- neutral Ar atom interacting with a neutral Cd atom in vacuum, lowest state found, referenced to the free atoms: scalar-relativistic LDA (remark: not checked against measurements) interaction energy at a separation of 0.7 Å 538.1 eV, interaction energy at a separation of 0.8 Å 321.2 eV, interaction energy at a separation of 0.9 Å 199.5 eV, interaction energy at a separation of 1 Å 129.2 eV, interaction energy at a separation of 1.1 Å 86.35 eV, interaction energy at a separation of 1.2 Å 58.71 eV
- HF(a) → F(a) + H(a) dissociation step on the Mo(111) facet: harmonic transition-state theory on optB88-vdW//rev-vdW-DF2 (remark: the same calculation in rev-vdW-DF2 missed its lab check on barriers) log10 of the rate constant of the forward reaction in s⁻¹ at 200 °C 13.0, log10 of the rate constant of the forward reaction in s⁻¹ at 300 °C 12.9, log10 of the rate constant of the forward reaction in s⁻¹ at 400 °C 12.9, log10 kb (s⁻¹ per site, unit coverages) at 300 °C -1.2, log10 of the reactive sticking coefficient at 300 °C 0.0